Computed values

unsupported (001) slab of rutile TiO2 (space group P42/mnm) containing 10 cation layers, -2% in-plane biaxial strain, unpassivated
functional: LDA on r2SCAN+rVV10 geometries
remark: not checked against measurements; these methods wrongly put other TiO2 phases below rutile
energy relative to the bulk rutile (P42/mnm) phase without strain: 411.0 meV per cation
energy of the equally strained crystal that it was cut from relative to the bulk rutile (P42/mnm) phase without strain: 9 meV per cation